DFT-HSE06 run on low quartz (SiO2), sodium dopant on a silicon site (NaSi) finished: r_min(Na–O), charge state q = 0 = 2.19 Å, magnitude of the Na displacement from its lattice site for defect charge 0 = 1.78 Å
DFT-HSE06 run on ferroelectric TaLiO3 (space group R3c), sodium dopant on a tantalum site (NaTa) (remark: this charge state isn't settled) finished: r_min(Na–O), charge state q = 0 = 2.07 Å, magnitude of the Na displacement from its lattice site for defect charge 0 = 0.40 Å